Formula; Symmetry; System; Method; Result
orthorhombic YMn2PN; Cmcm; (100) face, 5.4 Å thin film; HSE06; work function φ 3.5 eV
Rh3Ga; -; (111) film, ca. 13 Å thick, outermost gallium exchanged for platinum; PBEsol; "average nearest-neighbour interatomic distance 2.648 Å; vertical height h between the lowest and highest atoms 10.93 Å; minimum distance d_min from a substitution site to any atom in the rest of the slab 2.680 Å"